According to optB88-vdW//rev-vdW-DF2, H abstraction from adsorbed BH2OC(CH3)(CHC(CH3)(O)), giving BHOC(CH3)(CHC(CH3)(O))* + H*, on Ru(10-15) (remark: not checked against measurements) has an energy change of the surface reaction, each species adsorbed on its own of -0.31 eV. According to RPBE//rev-vdW-DF2, the reaction SiHI* → SiI* + H* on Si-terminated ZrSi2(021) (axes c < a < b) (remark: not checked against measurements) has an energy change of the surface reaction, each species adsorbed on its own of -0.66 eV. At the r2SCAN+rVV10 level, the reaction InMe3 → InMe2* + Me* (InMe3 = trimethylindium) at a full inhibitor layer of (dimethylamino)trimethylsilane (bound by SiMe3(NMe2) → SiC5H14N* + ½ H2; 2.0 per nm²) on clean Mo(110) surface (supercell area of 1.54 nm²) (remark: not checked against measurements; other bonds change too; the inhibitors move aside, over an unknown barrier) shows a ΔE, separated reactants → adsorbed products of -2.09 eV. At the HSE06-D3(BJ)//r2SCAN+rVV10 level, the reaction O-ZrCl3* + H → O-ZrCl2* + HCl (ligand's removal by a hydrogen atom; following O-H* + ZrCl4 → O-ZrCl3* + HCl; the grafted Zr is bonded to one O and one OH of the surface) on OH-terminated α-cristobalite SiO2(101) with 4.9 OH nm⁻² as single silanols (simulation cell of area 1.63 nm²) (remark: not checked against measurements) shows a reaction energy from separated reactants to separated products of 0.32 eV, a relative energy of the adsorbed product state before desorption (separated reactants = 0) of -0.23 eV and a desorption energy of the gaseous byproduct of 0.56 eV. According to r2SCAN+rVV10//rev-vdW-DF2, the reaction Si(CH3)3(N(C(CH3)(NCH3))(CH3))* → Me-amd* + Si(CH3)3* on Cu(111) (Me-amd: N,N'-dimethylacetamidinate) (remark: not checked against measurements) has an energy change of the surface reaction, each species adsorbed on its own of -0.22 eV. At the PBE0-D3(BJ) on r2SCAN+rVV10 geometries level, the reaction B-N + HF → B-F + H-N of one molecule with one B-N bond in amorphous SiBCN network in which 8% of the atoms are hydrogen (simulation cell Si28B24N54C8H10) (for one 1.51 Å bond taken as typical, between an attacked B with 2 N and 1 C nearest neighbours and a leaving N with 1 B and 2 Si at 124° and 140° to the bond) (remark: the same calculation in r2SCAN+rVV10 missed its lab check on reaction energies; the glass is a bond-switching model; this glass's gap and easiest reactions may be those of defects; the attacked bond doesn't fully break) shows an energy of the product minus that of the free molecule plus the empty glass of -0.79 eV. At the optB88-vdW//rev-vdW-DF2 level, the reaction star-C4* → CCC* + C* on Si-terminated C54-TiSi2(111) (star-C4: three bare carbon atoms around a fourth) (remark: not checked against measurements; the surface itself rearranges) shows an energy change of the surface reaction, each species adsorbed on its own of -0.24 eV. At the RPBE//rev-vdW-DF2 level, the reaction of adsorbed cyclo[C(CCHO)CCHCHCH] with adsorbed O to adsorbed cyclo[C(CCO)CCHCHCH] and OH on Rh(211) (remark: not checked against measurements) shows an energy change of the surface reaction, each species adsorbed on its own of -0.31 eV. According to rev-vdW-DF2//r2SCAN+rVV10, the reaction AlMe3 → AlMe2* + Me* (AlMe3 = trimethylaluminium) on clean TiN (100) facet (supercell area of 1.16 nm²) (remark: not checked against measurements) has a ΔE, separated reactants → adsorbed products of -0.62 eV. At the HSE06-D3(BJ)//r2SCAN+rVV10 level, the reaction Si-H* + Ru(EtCp)(dmpd) → Si-Ru(dmpd)* + EtCpH (with further changes of bonds; Ru(EtCp)(dmpd) = (2,4-dimethylpentadienyl)(ethylcyclopentadienyl)ruthenium) on H-terminated Si(100)-(2×1), one H per surface dimer atom (supercell area of 1.18 nm²) (remark: not checked against measurements) shows a ΔE, separated reactants → adsorbed products of 0.27 eV.